Calculated properties

V$_2$FeCoP$_2$ in Pmc2$_1$, no. 26 by r2SCAN => net moment 0.00 μB per atom
YPd$_6$Ge in P4/mmm, no. 123 by r2SCAN => states at the Fermi level 0.29 per eV per atom